First-principles data

When an O atom (bonded to 1 In and 2 Ga at 1.83 to 2.16 Å) (the lower in coupling of 2 such) in amorphous In-Ga-Zn oxide (In:Ga:Zn = 1:4:1) (defect-free, quenched sample 1) is calculated with LAK on r²SCAN geometries (remark: such values missed their lab check; a learned potential made the glass), the C_Q(¹⁷O) is 3.85 MHz. We ran PBE0-D3(BJ)//ωB97X-D3(BJ) on an intermediate of the gas-phase ligand exchange Al(N(CH3)2)3 + BH3 → AlH(N(CH3)2)2 + BH2N(CH3)2 (S = 0, new bonds formed and old bonds not yet broken) (remark: not checked against measurements) and found that its H − H(separated reactants) at 298 K is -194.0 kJ mol⁻¹. We ran ωB97M-V//ωB97X-D3(BJ) on the gas-phase dissociation HNO3⁻ (much stretched) → NO2⁻ + OH (parent molecule: nitric acid) (remark: not checked against measurements) and found that its dissociation energy (T = 0 K) is 0.63 eV. We ran LAK on r²SCAN geometries on a Ga atom (bonded to 4 O; 3.63 Å from the defect) at interstitial H (charge -1; as H on metal; nearest metals Zn at 1.6 Å, Zn at 1.9 Å, Zn at 2.8 Å, Zn at 3.0 Å and In at 3.1 Å) in amorphous InGaZnO_x (In/Ga/Zn molar ratio 2/1/3) (remark: such values missed their lab check; a learned potential made the glass; the structure isn't a minimum in HSE06; usually not the lowest form at this charge) and found that its quadrupole interaction constant C_Q of the ⁷¹Ga nucleus is 16.1 MHz. When the reaction Si-O + H2O → Si-OH + H-O of one molecule with one Si-O bond in x = 1.5 composition of a-SiOₓ modeled by Si44O66 (one bond chosen as representative, 1.64 Å long, coordination 4 O at the attacked Si and 2 Si at the leaving O, angle at that O 124°) is calculated with r²SCAN on r²SCAN+rVV10 geometries (remark: not checked against measurements; the glass is a bond-switching model), the reactant complex energy with respect to the isolated molecule and the empty glass is -0.46 eV. When a C atom (bonded to 3 H and Si; one of 3 alike) of intact adsorbed SiMe3(OH) on bare RuAl(110) (coverage 1.00 per nm²) is calculated with r²SCAN ΔSCF on r²SCAN+rVV10 geometries (remark: its lab check passed, but had no case like this; the hole is probably overscreened in this small cell; a charge-transfer final state, so the main line may lie higher), the binding energy Eb of the carbon 1s level with respect to the Fermi energy after calibration to one experimental line is 285.30 eV. When polar orthorhombic (Pca21) HfO2 with Mo on 12.5% of the cation sites and compensating vacancies on 6.25% of the cation sites (stress-free, one quasi-random Hf26Mo4O64 cell, lowest unconstrained path found for polarization reversal in 32 formula units) is calculated with r²SCAN+rVV10 (remark: the saddle is unconfirmed), the saddle-point volume per cation site is 34.48 Å3 and the theoretical energy band gap (at the transition state) is 2.6 eV. We ran r²SCAN+rVV10 on MoOF4 adsorbed on a full inhibitor layer of butanethiol (bound by BuSH → C4H9S* + ½ H2; 5.6 per nm²), less one molecule per cell, on bare TiN(100) (1.78 nm² cell) (remark: it binds more strongly between the inhibitors; the adsorbed precursor is ionized, so this holds only at about one per cell; the reference layer relaxed to a lower form) and found that its nearest-neighbor distance from the molecule's Mo to inhibitor H is 2.98 angstrom, its h(Mo) of the precursor above the uppermost heavy atom of the unperturbed layer is 0.7 angstrom and its Bader net charge of the adsorbate is -0.56 e. We ran PBEsol on the band of the umbrella of CH3 bonded to Si (3 modes per cell) at the reacting site after the step O-H* + SiMe3(NMe2) → O-SiMe3* + HNMe2 on hydroxylated monoclinic HfO2(001), with 7.6 bridging OH per nm² (1.1 nm² cell) (remark: not checked against measurements; the product may have lower forms) and found that its integrated IR absorption intensity per cell, polarised along the surface normal is 21 km/mol. We ran ωB97M-V//ωB97X-D3(BJ) on the gas-phase dissociation ZrCpF3⁻ → ZrF3 + Cp⁻ (remark: not checked against measurements) and found that its dissociation energy (T = 0 K) is 2.60 eV. When gaseous CoF (name: cobalt monofluoride) is calculated with r²SCAN-D4//ωB97X-D3(BJ) (remark: not checked against measurements), the E(neutral) − E(anion) at the anion's equilibrium geometry is 1.66 eV. When the gas-phase abstraction Rh(EtCp)(chd) + H → Rh(cyclo[C(CHCH3)CHCHCHCH])(chd) + H2 (chd: 1,3-cyclohexadiene) is calculated with ωB97X-D3(BJ), the entropy of activation at 298 K and 1 bar (doublet pathway, from separated reactants) is -87.0 J/(mol K) and the vibrational zero-point component of Δ‡H on the doublet PES referenced to the separated reactants is -7.6 kJ mol⁻¹. We ran scalar-relativistic MP2 on an isolated pair of neutral V and Hf atoms (lowest electronic state found, relative to the separate atoms) (remark: not checked against measurements; lacks spin-orbit coupling, which matters here; far from CCSD(T), as second order isn't enough) and found that its interatomic potential at 1.2 Å is 39.34 eV, its interatomic potential at 1.3 Å is 20.73 eV and its interatomic potential at 1.4 Å is 9.394 eV. When a Ga atom (bonded to 4 O; 2.12 Å from the defect) at an O vacancy (charge +2; the missing O was bonded to 1 In and 2 Ga; nearest metals In at 1.8 Å, Ga at 2.1 Å, Ga at 2.9 Å, Zn at 3.2 Å and Ga at 3.3 Å) in amorphous In-Ga-Zn oxide (In:Ga:Zn = 1:2:1) is calculated with LAK on r²SCAN geometries (remark: such values missed their lab check; a learned potential made the glass), the quadrupole interaction constant C_Q of the ⁷¹Ga nucleus is 22.2 MHz. We ran r²SCAN+rVV10 on the reaction Si2H6(g) → Si2H5* + H* (dissociative adsorption; Si2H5 goes to the Ge rest atom and H to the Ge adatom) at an adatom and the nearest rest atom (bare Ge and bare Ge) on clean Ge(111)-2×2 with adatoms (1.66 nm² cell) (remark: this method missed its lab check on barriers; a lower path may exist) and found that its energy barrier measured from the adsorbed state is 0.75 eV, its transition-state energy relative to the separated reactants is 0.39 eV, its reverse reaction barrier is 1.45 eV and its overall kinetic barrier (largest cumulative energy climb between any state and a later one) is 0.75 eV. We ran LAK on r²SCAN geometries on an In atom (bonded to 6 O; 2.73 Å from the defect) at interstitial H (charge +1; as a hydroxyl; nearest metals In at 2.7 Å, In at 2.7 Å, In at 2.7 Å, Ga at 3.0 Å and In at 3.3 Å) in a-In-Ga-O (cation ratio In:Ga = 1:1) (remark: such values missed their lab check, which had only other elements; a learned potential made the glass) and found that its C_Q (e²qQ/h) of ¹¹⁵In is 144 MHz.